crystal & symmetry & system & theory & result \\
\hline
ScHfMo4 & F-43m & - & PBEsol+DMFT & largest long-lived d-shell local moment in the paramagnetic state 0.079 μ_B; max. instantaneous d moment 1.773 μ_B; QP mass enhancement 1.066 \\
Co1 Fe5 & Cmmm & - & PBEsol+DMFT & largest long-lived d-shell local moment in the paramagnetic state 2.002 μ_B; max. instantaneous d moment 2.463 μ_B \\
Fe1 Te4 Zn3 & P$\bar{4}$2m & - & PBEsol+DMFT & largest long-lived d-shell local moment in the paramagnetic state 3.794 μ_B; max. instantaneous d moment 3.830 μ_B \\
ZrNi4Cu & F-43m & - & PBEsol+DMFT & largest long-lived d-shell local moment in the paramagnetic state 0.100 μ_B; max. instantaneous d moment 1.013 μ_B; QP mass enhancement 1.499 \\
Co1 La2 Sn1 & R3m & (11$\bar{2}$0) biaxial strain, ε = -0.8% & PBEsol+DMFT & largest long-lived d-shell local moment in the paramagnetic state 0.290 μ_B; max. instantaneous d moment 1.515 μ_B; QP mass enhancement 1.225 \\
Ag2 Cr1 O2 & P$\bar{3}$m1 & - & PBEsol+DMFT & largest long-lived d-shell local moment in the paramagnetic state 2.884 μ_B; max. instantaneous d moment 3.046 μ_B \\
Cd1 F6 Rh1 Tl1 & P312 & - & PBEsol+DMFT & largest long-lived d-shell local moment in the paramagnetic state 0.016 μ_B; max. instantaneous d moment 0.794 μ_B \\
V1 W1 & Fd$\bar{3}$m & at the lattice parameters of TaW & PBEsol+DMFT & largest long-lived d-shell local moment in the paramagnetic state 0.385 μ_B; max. instantaneous d moment 1.935 μ_B; QP mass enhancement 1.322 \\
Heusler MnPd2Ge & Fm-3m & - & PBEsol+DMFT & largest long-lived d-shell local moment in the paramagnetic state 3.919 μ_B; max. instantaneous d moment 4.007 μ_B \\
Au1 In1 Pd2 & P4/mmm & - & PBEsol+DMFT & largest long-lived d-shell local moment in the paramagnetic state 0.015 μ_B; max. instantaneous d moment 0.666 μ_B; QP mass enhancement 1.014 \\
Mn4 Nb1 Ti1 & F$\bar{4}$3m & at the lattice parameters of HfTiMn$_{4}$ & PBEsol+DMFT & largest long-lived d-shell local moment in the paramagnetic state 0.709 μ_B; max. instantaneous d moment 2.130 μ_B; QP mass enhancement 1.665 \\
Pd1 Si1 Ti1 & P$\bar{6}$m2 & - & PBEsol+DMFT & largest long-lived d-shell local moment in the paramagnetic state 0.199 μ_B; max. instantaneous d moment 1.649 μ_B; QP mass enhancement 1.210 \\